First-principles data

1. tetragonal LaIrGa2Al4 [P4/mmm, #123]: r2SCAN CIE L* 76, color coordinate a* 2, CIE b* 1, chroma C* 2
2. tetragonal MnAu5 [P4/mmm, #123]: r2SCAN CIE L* 82, color coordinate a* 12, CIE b* 14, chroma C* 18
3. orthorhombic MgAl [Pmma, #51]: r2SCAN CIE L* 94, color coordinate a* 0.00, CIE b* 0.00, chroma C* 1
4. tetragonal IrPtGa4 [I41/amd, #141]: r2SCAN CIE L* 85, color coordinate a* 7, CIE b* 25, chroma C* 25
5. orthorhombic Ba2SrAl2Si2 [Immm, #71]: r2SCAN CIE L* 70, color coordinate a* 3, CIE b* -3, chroma C* 4
6. tetragonal NiCu2Au [P4/mmm, #123]: r2SCAN CIE L* 84, color coordinate a* 0.00, CIE b* 5, chroma C* 5
7. tetragonal YNb2Fe2 [I4/mmm, #139]: r2SCAN CIE L* 79, color coordinate a* -1, CIE b* -1, chroma C* 1
8. cubic TaCoIrZn [F-43m, #216]: r2SCAN CIE L* 75, color coordinate a* -1, CIE b* -1, chroma C* 1
9. hexagonal Sc2Fe3Cu [P63/mmc, #194]: r2SCAN CIE L* 78, color coordinate a* 2, CIE b* 0.00, chroma C* 2
10. tetragonal ordered PdIn0.5Al0.5 [P4/mmm, #123]: r2SCAN CIE L* 72, color coordinate a* 3, CIE b* -2, chroma C* 4
11. rhombohedral Ca2Ag9In [R-3m, #166]: r2SCAN CIE L* 90, color coordinate a* 0.00, CIE b* 7, chroma C* 7
12. orthorhombic LaTiAsO2 [Cmcm, #63]: r2SCAN CIE L* 64, color coordinate a* 3, CIE b* -6, chroma C* 7
13. tetragonal FeRhCu2 [I-4m2, #119]: r2SCAN CIE L* 81, color coordinate a* 2, CIE b* -4, chroma C* 4
14. monoclinic La3Au3Zn8 [C2/m, #12]: r2SCAN CIE L* 83, color coordinate a* -1, CIE b* 2, chroma C* 2
15. rhombohedral Y2Co3Ru [R-3m, #166]: r2SCAN CIE L* 81, color coordinate a* -2, CIE b* 0.00, chroma C* 2
16. Al2Ti5N3 [R-3m]: r2SCAN CIE L* 77, color coordinate a* 1, CIE b* -2, chroma C* 2
17. tetragonal Hf4Pd15Al [P4/mmm, #123]: r2SCAN CIE L* 82, color coordinate a* -2, CIE b* -2, chroma C* 3
18. La2Ag4Zn3Ga [P-4m2]: r2SCAN CIE L* 85, color coordinate a* -3, CIE b* 7, chroma C* 7
19. orthorhombic MoRh2B4 [Immm, #71]: r2SCAN CIE L* 79, color coordinate a* -1, CIE b* 1, chroma C* 2
20. Heusler Pd2HfSn: r2SCAN CIE L* 75, color coordinate a* 1, CIE b* 12, chroma C* 12
21. tetragonal Y5AuGa2 [I4/mcm, #140]: r2SCAN CIE L* 79, color coordinate a* 2, CIE b* 18, chroma C* 18
22. tetragonal La2Pt4ZnAl3 [P-4m2, #115]: r2SCAN CIE L* 78, color coordinate a* 1, CIE b* 7, chroma C* 7
23. Y3Ge2S [Immm]: r2SCAN CIE L* 65, color coordinate a* 4, CIE b* 5, chroma C* 6
24. orthorhombic TiNb2B4 [Immm, #71]: r2SCAN CIE L* 77, color coordinate a* 2, CIE b* 3, chroma C* 4